{"compound": "HfZrTi2O8", "space_group": "Pm", "method": "HSEsol", "calculated lowest direct bandgap [eV]": 4.915}
{"compound": "Al2GaP3", "space_group": "C222", "method": "PBE0@PBE", "calculated lowest direct bandgap [eV]": 2.918}